1. Mo(110) precovered with 0.5 ML O in threefold hollow sites (2×1), with 7.2 Cl/nm² then adsorbed, removal of one surface atom as MoO2Cl2(g), 1.12 nm² surface cell: r²SCAN+rVV10 (remark: not checked against measurements; a rebuilt layer, which a real surface needn't reach; an upper bound) energy cost of removal at the easiest site found, with any ligands abstracted from the surface 3.51 eV
2. Cu(110) slab, initially bare, with F surface coverage of 2.8 atoms per square nanometre, removal of one surface atom as CuF2(g), 0.72 nm² surface cell: RPBE//r²SCAN+rVV10 (remark: not checked against measurements; an upper bound) energy cost of removal at the easiest site found, with any ligands abstracted from the surface 3.14 eV
3. initially bare a-InGaZnO4 after replacement of 7.7 O/nm² with F (2 F per O replaced), removal of one surface atom as ZnF2(g), 1.16 nm² surface cell: RPBE//r²SCAN+rVV10 (remark: not checked against measurements; a rebuilt layer, which a real surface needn't reach; an upper bound; one patch of a glass that a learned potential made) energy cost of removal at the easiest site found, with any ligands abstracted from the surface 1.72 eV
4. initially bare Si0.5Ge0.5(100), with buckled dimers (p(2×2)), after adsorbing 0.8 HCl per nm², removal of one surface atom as SiCl(g), 1.23 nm² surface cell: HSE06//r²SCAN+rVV10 (remark: not checked against measurements; an upper bound; one random arrangement of the alloy) energy cost of removal at the easiest site found, with any ligands abstracted from the surface 5.46 eV